Computed values

With DFT-PBEsol, we obtain for hexagonal YLiSi (P6̄2m) (-3.6% biaxial strain parallel to (0001), zero out-of-plane strain) (remark: doubtful) a DOS near EF (about ±0.2 eV) of 0.110 states/eV per atom.

With DFT (LDA), we obtain for hexagonal TaPbSe₂ (P6̄m2) (-3% axial strain in the [112̄0] direction) a DOS near EF (about ±0.2 eV) of 0.400 states/eV per atom, an average vF of 5.057 10⁵ m/s and a uniaxial stress (tension positive) of -4.311 GPa.

With GFN1-xTB (tight binding), we obtain for monoclinic Nb₂Se₃ (P2₁/m) (+1.2% axial strain in the [100] direction) a DOS near EF (about ±0.2 eV) of 0.943 states/eV per atom, an energy difference ΔE with respect to the unstrained lattice of 0.822 meV per atom and a uniaxial stress (tension positive) of 1.126 GPa.

Calculations on trigonal ordered ReS₁.₅Se₀.₅ (P3m1) with DFT (LDA) yield a DOS near EF (about ±0.2 eV) of 0.725 states/eV per atom.